DFT results

At the MACE-MPA-0 (machine-learned potential) level, neutral antisite rhodium on the zinc sublattice (Rh_Zn) (next to 4 Rh and 8 Zn) in RhCu2Zn5 in C2/m, no. 12 (32 atoms per supercell, pure elements as reference) shows a formation energy of -0.19 eV.
According to r2SCAN, Ni6AuAg3In2 in P3m1, no. 156 has a volume of 15.7 Å³/atom.
At the MACE-MPA-0 (machine-learned potential) level, Sr2CuO2ClBr in I4mm, no. 107 shows a shear modulus (Hill average) of 28.55 GPa, a Young's modulus (Hill average) of 71.65 GPa, an elastic constant C11 of 127.7 GPa, an elastic constant C12 of 54.00 GPa, an elastic constant C13 of 27.25 GPa and an elastic constant C33 of 43.31 GPa.
According to r2SCAN, a (100)-oriented In5PAs2Sb2 surface in Imm2, no. 44 (8.8 Å thin film) has a mean distance to the nearest neighbour of 2.633 Å, a distance between the film's outermost nuclei of 7.611 Å and a shortest distance between two atoms of 2.525 Å.
According to PBEsol, the neutral zirconium vacancy (V_Zr) in a sheet of ZrTiI4 (simulation box of 36 atoms) has a net spin moment of the cell of 2 μB and a largest spin moment on one atom of 0.702 μB.
At the SevenNet-l3i5 (machine-learned potential) level, Zr4VCN4 in I4mm, no. 107 shows a formation energy of -1.35 eV/atom.
At the r2SCAN level, substitutional gallium on the zinc site (Ga_Zn) in Nb6WZn in I4/mmm, no. 139 (on 1 of 4 sublattice sites) shows a substitution energy of -0.67 eV.
At the PET-MAD-S 1.6 (machine-learned potential) level, SrRuPF in P4/nmm, no. 129 shows a shear modulus (Hill average) of 45.20 GPa, a Young's modulus (Hill average) of 114.9 GPa, an elastic constant C11 of 176.1 GPa, an elastic constant C12 of 70.38 GPa, an elastic constant C13 of 51.00 GPa and an elastic constant C33 of 97.68 GPa.
According to HSE06, substitutional gallium on the tin site (Ga_Sn) (site 2 of 2) in MgGeSn2O6 in R3, no. 146 (on 1 of 8 sublattice sites) (remark: doubtful) has a theoretical widest gap near the Fermi level of 1.316 eV.
According to PBEsol, a (110)-oriented CdSnBi2 surface in I-42d, no. 122 (4.7 Å thin film) has an ionization energy of 4.62 eV.
At the SCAN+rVV10 level, a neutral krypton interstitial (Kr_i) in Mg3Si2 in P4/mbm, no. 127 (silicon-rich, 40 atoms/cell) (remark: doubtful: it includes the strain energy of another functional's geometry) shows a formation energy of 4.30 eV.
According to HSE06, a (11-20)-oriented SrZn2 surface in P6_3/mmc, no. 194 (8.7 Å thin film) has a theoretical band gap of 0.00 eV.
According to PET-OMAD-S (machine-learned potential), Ir2AuSi2 in I4/mmm (remark: without LO-TO splitting) has a highest zone-center phonon frequency of 473 cm-1.
According to HSE06, the (100) surface of MoIr8 in I4/mmm (12.2 Å film) has a density of states within about 0.2 eV of the Fermi level of 0.659 states/eV per atom.
According to r2SCAN, a (110)-oriented TiIrPdCu surface in F-43m, no. 216 (6.4 Å thin film) has a density of states within about 0.2 eV of the Fermi level of 0.491 states/eV per atom.
At the HSE06 level, a slab cut parallel to the (100) plane of Zn2In3 (thickness ~11 Å, Ga replacing the outermost In atoms) (remark: doubtful) shows a density of states within about 0.2 eV of the Fermi level of 0.403 states/eV per atom.
According to rev-vdW-DF2, substitutional indium on the silicon site (In_Si) in wurtz-stannite MgCu2SiSe4 (on 1 of 4 sublattice sites) (remark: doubtful: it includes the strain energy of another functional's geometry) has a substitution energy of 0.20 eV.
According to PBEsol, RhIn2 in Fm-3m, no. 225 has an elastic constant C44 of 31.98 GPa, a Poisson's ratio (Hill average) of 0.367, a longitudinal speed of sound in a polycrystal of 4.121 km/s, a transverse speed of sound in a polycrystal of 1.890 km/s and an elastic Debye temperature of 231.2 K.
According to BLYP+D3(BJ), the neutral oxygen vacancy (V_O) (4-fold site) in Sr2InSbO6 in C2/m, no. 12 (30 atoms per supercell, pure elements as reference) (remark: doubtful: it includes the strain energy of another functional's geometry) has a formation energy of 3.28 eV.
At the SevenNet-0 (machine-learned potential) level, Cu2Pt2NiAl5 in Amm2, no. 38 shows a formation energy of -0.62 eV/atom.
At the HSE06 level, substitutional zirconium on the tantalum site (Zr_Ta) in TaNb5As2P4 in P1, no. 1 (on 1 of 4 sublattice sites) shows a substitution energy of -0.54 eV.
At the r2SCAN level, the neutral vanadium vacancy (Vac_V) in ScVF6 in Fm-3m, no. 225 (32 atoms per supercell, pure elements as reference) (remark: doubtful: the run may have ended in a false, metastable or unconverged electronic or spin state) shows a formation energy of 11.44 eV.
According to r2SCAN, a (100)-oriented Cs2AsF5 surface in I4mm, no. 107 (13.2 Å thin film) has an ionization energy of 6.35 eV.
According to r2SCAN, the neutral titanium vacancy (V_Ti) in Ti2Pt9In in P4/mmm, no. 123 (24 atoms per supercell, pure elements as reference) has a formation energy of 4.43 eV.